Calculated properties

Task: estimate the r²SCAN result for IrRhNi₂Co (P2₁/m).
Answer: nearest neighbours (Co–Ni) 2.46 Å, nearest neighbours (Ni–Rh) 2.47 Å and nearest neighbours (Ni–Ir) 2.56 Å

Task: estimate the r²SCAN result for Mn₂MgSe₄ (Fd3̄m).
Answer: magnetisation 0.58 T and spin polarisation at Fermi level 100 %

Task: estimate the r2SCAN+rVV10 result for AuAgSr₂As₂ (P6̄m2).
Answer: calculated band gap 0.00 eV

Task: estimate the r²SCAN result for CmZr₂F₁₂ (C2/m).
Answer: nearest neighbours (Zr–F) 2.03 Å and nearest neighbours (Cm–F) 2.28 Å

Task: estimate the r2SCAN+rVV10 result for C₁₃H₁₅BrF₄N₂ (Cc).
Answer: electron mass (along a) 2.8 m_e and electron mass (along b) 4.1 m_e

Q: What does r2SCAN+rVV10 give for C₁₃H₁₄N₂O (P1̄)?
A: The mean Bader charge (C) is 0.23 e, the mean Bader charge (H) is 0.06 e, the mean Bader charge (O) is -1.23 e and the mean Bader charge (N) is -1.28 e.

Task: estimate the r²SCAN result for Ag₄Pd₃Y₂ (C2/m).
Answer: mean Bader basin volume (Y) 14.2 Å³, mean Bader basin volume (Pd) 20.4 Å³ and mean Bader basin volume (Ag) 19.2 Å³

Task: estimate the r2SCAN+rVV10 shifted to the HSE06 gap result for GeS₂O₈ (C2/m).
Answer: refractive index at long wavelengths 1.66, electronic permittivity 2.75, refractive index at 589 nm 1.67, birefringence at long wavelengths 0.138, birefringence at 589 nm 0.144 and Abbe number 67

Task: estimate the r²SCAN result for GaPd₆Ge (P4/mmm).
Answer: colour CIELAB (L*) 86, colour CIELAB (a*) -2, colour CIELAB (b*) 3 and colour CIELAB (C*) 4

Q: What does r2SCAN+rVV10 give for C₆H₁₂CuN₂O₈ (Fdd2)?
A: The energy above hull is 82 meV/atom, the cohesive energy is 4.59 eV/atom and the density is 2.04 g/cm³.

Task: estimate the r²SCAN result for PtIrNiHf (Pmmm).
Answer: unscreened plasma energy of free electrons 4.07 eV, least unscreened plasma energy over polarisations 3.48 eV, lowest plasmon 14.06 eV, sunlight absorbed by an opaque piece 45 %, daylight through a 10 nm film 15 % and width of hyperbolic range 0.00 eV

Task: estimate the r2SCAN+U+rVV10 result for MoNaCl₆ (P4₂/m).
Answer: net moment 0.00 μB/atom

Task: estimate the r2SCAN+U shifted to the HSE06 gap result for Co₃As₂O₈ (I4̄).
Answer: refractive index at long wavelengths 1.91, electronic permittivity 3.65, refractive index at 589 nm 1.95, birefringence at long wavelengths 0.059, birefringence at 589 nm 0.063 and Abbe number 32

Q: What does r²SCAN give for SnPt₄Sr₂Si₃ (P4̄m2)?
A: The unscreened plasma energy of free electrons is 4.71 eV, the least unscreened plasma energy over polarisations is 2.86 eV, the lowest plasmon is 15.39 eV, the plasmonic quality −ε1/ε2 at 633 nm is 0.66, the sunlight absorbed by an opaque piece is 35 % and the daylight through a 10 nm film is 34 %.

Q: What does r²SCAN give for Na₆Ge₂S₇ (C2/c)?
A: The energy of formation is -1.10 eV/atom.

Task: estimate the r²SCAN result for InAuSrBa (Amm2).
Answer: states at the Fermi level per eV per atom of its element (Ba 5d) 0.76, states at the Fermi level per eV per atom of its element (Sr 4d) 0.62, states at the Fermi level per eV per atom of its element (Au 5d) 0.064, states at the Fermi level per eV per atom of its element (In 5s) 0.022 and states at the Fermi level per eV per atom of its element (In 5p) 1.09